HSE06 hybrid DFT gives C10H7FN2O2 (P21) a computed E_g (direct) of 3.30 eV and a computed fundamental gap including spin–orbit effects of 3.22 eV.

r2SCAN meta-GGA gives La2Pd4AuGe3 (P-4m2, tetragonal) a Drude plasma frequency of 4.33 eV, a v_F,rms of 4.98 ×10⁵ m/s, a ρλ of 14.1 ×10⁻¹⁶ Ω m², a smallest principal plasma frequency of 3.32 eV, a max. plasma freq. of 4.76 eV and a product of bulk resistivity and mean free path (ρ_0λ) along the optimal axis of 11.8 ×10⁻¹⁶ Ω m².

r²SCAN+rVV10 gives C4H8ErNO8 (P21, monoclinic) a N–H nearest-neighbor distance of 1.02 angstrom, a H–C nearest-neighbor distance of 1.10 angstrom, a C–O nearest-neighbor distance of 1.25 angstrom and an Er–O nearest-neighbor distance of 2.28 angstrom.

r2SCAN meta-GGA gives SrNiGa4 (Cmcm) a Ni–Ga nearest-neighbor distance of 2.34 angstrom, a distance between nearest gallium atoms of 2.58 angstrom and a Sr–Ga nearest-neighbor distance of 3.11 angstrom.